aqueous cleavage of the Zn-O bond of Zn(OH)(H2O)2-OIn(OH)2(H2O) (a cluster model of an oxide of In, Ga, Zn or Sn, such as IGZO or ITO) by H2O2 (keeping its O-O bond), 3 further explicit waters, etchant at 1 mol/L, a path on which the metal first binds the new group / r2SCAN-D4/SMD//B3LYP-D4 (remark: this method missed its lab check; the metal has fewer neighbors than in many solids, so may react far more easily than its film; the metal may hold too few waters; ωB97M-V's barriers on metals are below measured ones; forms with a further bridge, which can be much lower, were left out) / Gibbs energy barrier at 25 °C (largest rise from the reactants or any minimum reached first): 30.0 kJ/mol / log10 of the Eyring rate per bond in s⁻¹ (25 °C, 1 mol/L of etchant): 7.5
Si(OH)3-NH2 + H3O⁺ acid hydrolysis reaction in water (Si–N cleavage, silicon nitride cluster model), 6 further explicit waters, etchant at 1 mol/L, an alternative to the lowest path found, associative path / ωB97M-V/SMD//B3LYP-D4 (remark: this method missed its lab check; ωB97M-V's Si-N barriers are far below those from measured etch rates) / Gibbs energy barrier at 25 °C (largest rise from the reactants or any minimum reached first): 32.5 kJ/mol